Computed values

r2SCAN on r2SCAN+rVV10 geometries run on isolated slab with 8 metal-atom layers built from bulk ferroelectric Pca21 HfO2 in the (011) orientation, polar axis c, with 2 × (O replaced by 2 F) on each face per 37 Å² cell (remark: not checked against measurements; includes the effect of the field from its faces' net charge; the bare film is only metastable) finished: energy change from the bare film (per O replaced by 2 F, taking up HF and giving off H2O, negative if favorable) = -2.503 eV
one-shot HSE06 on r2SCAN+rVV10 orbitals and geometries run on isolated slab with 6 metal-atom layers built from bulk ferroelectric Pca21 Hf0.5Zr0.5O2 in the (010) orientation, polar axis c, Hf and Zr in alternate planes, with 1 × (O replaced by 2 F) on each face per 27 Å² cell (remark: not checked against measurements; the bare film is only metastable) finished: energy change from the bare film (per O replaced by 2 F, taking up HF and giving off H2O, negative if favorable) = -2.466 eV, change in ionisation energy from the bare film (from the bulk band edge, mean of both faces) = 1.19 eV
one-shot HSE06 on r2SCAN+rVV10 orbitals and geometries run on isolated slab with 8 metal-atom layers built from bulk ferroelectric Pca21 ZrO2 in the (101) orientation, polar axis c, with 2 × (OH⁻ added on the positive face and H⁺ added on the negative face) per 37 Å² cell (remark: not checked against measurements; includes the effect of the field from its faces' net charge; the bare film is only metastable; it may have no barrier to the lower form; only metastable) finished: energy change from the bare film (per pair of charges put on the faces, taking up H2O, negative if favorable) = -1.820 eV